DFT results

Q: What does rev-vdW-DF2 give for NH* on Cu(111)?
A: The shortest bond from adsorbate N to surface Cu is 1.90 Å and the N-H bond length within the adsorbate is 1.02 Å.